r2SCAN+rVV10 predicts that Cd(0001) on TiO2(101) (rutile structure) has an interface spacing of 2.32 angstrom.
r2SCAN+rVV10 with HSE06 band edges gives a Pd(111) coating on Ta2O5(111) (B-type pentoxide type) an n-SBH of 1.72 eV.
r2SCAN with hybrid band edges predicts that the interface between amorphous Sc2Ti2O7 and GaN (remark: a learned potential made the glass) has a hole injection barrier of 0.967 eV.
r2SCAN+rVV10 gives 1L-WTe2/1L-WSeTe an interlayer binding energy per unit area of 17.43 meV/Å², an interlayer separation of 3.923 angstrom and an interfacial dipole of 0.036 eV.
HSE06 gives I-42d CdSiAs2(110) on F-43m GaAs(110) (remark: not checked against measurements) a valence band offset ΔE_v (positive if lower in GaAs) of -0.18 eV and a conduction band offset ΔE_c (positive if lower in GaAs) of -0.05 eV.
r2SCAN+rVV10 with HSE06 band edges predicts that Cmcm BaPd(010) on top of P213 FeSi(100) (remark: this method failed a lab check: a barrier's change between two metals on one substrate) has an n-SBH of 0.79 eV and a p-SBH of 0.66 eV.
HSE06+SOC predicts that the GaP–AlAs0.1875P0.8125 heterointerface, (001) orientation, at the in-plane lattice constant of In0.0625Ga0.9375P has a conduction band offset ΔE_c (positive if lower in GaP) of -0.534 eV, a valence band offset ΔE_v (positive if lower in AlAs0.1875P0.8125) of 0.466 eV, a calculated band gap E_g of GaP of 2.149 eV and a calculated band gap E_g of AlAs0.1875P0.8125 of 2.081 eV.
r2SCAN+rVV10 with HSE06 band edges gives Fm-3m Ag(110) on top of C2/m ZnV2O6(001) (remark: this method failed a lab check: a barrier's change between two metals on one substrate) an n-SBH of 0.60 eV and a p-SBH of 2.98 eV.